| crystal | theory | interfacial energy σ [J m-2] |
|---|---|---|
| Zr5Si3/GaSb(110) interface | r²SCAN | 0.88 |
| YPd3 on diamond(110) | r²SCAN | 4.06 |
| NbCr2/Ge(111) interface | r²SCAN | 0.59 |
| NbCr2/InAlP2(001) interface | r²SCAN | 0.11 |
| Fe3Si/6H-SiC(000-1) interface | r²SCAN | 2.33 |
| WP2/CdZnTe2(001) interface | r²SCAN | 1.65 |
| Nb3In on O-terminated diamond(111) | r²SCAN | -4.00 |
| HfNi2Si2 on ZnTe(110) | r²SCAN | 1.25 |
| ScAs/AlP(001) interface | r²SCAN | 1.12 |
| ZrSi/AlP(110) interface | r²SCAN | 0.00 |
| Ta3B4/H-terminated diamond(111) interface | r²SCAN | 2.07 |
| TiOs/InAlP2(001) interface | r²SCAN | 0.62 |
| SnP3/6H-SiC(0001) interface | r²SCAN | 1.44 |
| TaIr/Ge(001) interface | r²SCAN | 1.35 |
| ScB12/AlGaN2(000-1) interface | r²SCAN | 0.47 |
| Mo3Ga/Ga2AsP(110) interface | r²SCAN | 1.34 |
| RuAl/c-BN(001) interface | r²SCAN | 4.02 |
| Ta2Co/AlGaN2(0001) interface | r²SCAN | 0.84 |
| ZrGe/H-terminated diamond(001) interface | r²SCAN | 1.66 |
| La4Rh3/O-terminated diamond(001) interface | r²SCAN | -4.37 |
| Cu on InGaP2(110) | r²SCAN | 1.00 |
| HfSi2/InAlAs2(001) interface | r²SCAN | 0.10 |
| Mo2C/Si(110) interface | r²SCAN | 1.05 |
| α-FeSi2/AlAs(001) interface | r²SCAN | 2.41 |